DFT results

HSE06 predicts that Mg on Ga's site in CuGa3As2Se2 (P-4m2) (site 2f at 0.5 0.5 0.25) has a (−1/0) CTL above the VBM of 0.05 eV and a (−1/0) CTL below the CBM of 0.92 eV.

HSE06 predicts that antisite tin on the magnesium sublattice (SnMg) in Ag₂MgSnS₄ (#82) (remark: further charges may be stable) has a (+1/+2) CTL above the VBM of 0.98 eV, a (+1/+2) CTL below the CBM of 0.95 eV, a (0/+1) CTL above the VBM of 1.14 eV and a (0/+1) CTL below the CBM of 0.79 eV.

HSE06 gives oxygen replacing antimony (OSb) in half-Heusler ZrRhSb (remark: further charges may be stable) a (−1/0) CTL above the VBM of 0.69 eV, a (−1/0) CTL below the CBM of 0.84 eV, a (−2/−1) CTL above the VBM of 0.95 eV, a (−2/−1) CTL below the CBM of 0.59 eV, a (−3/−2) CTL above the VBM of 1.22 eV and a (−3/−2) CTL below the CBM of 0.32 eV.

HSE06 gives the (0001) WMo₂Se₂S₄ surface (#156) (outermost layer S, subsurface W, S and S, from the bulk band edges) an ionization potential of 5.61 eV.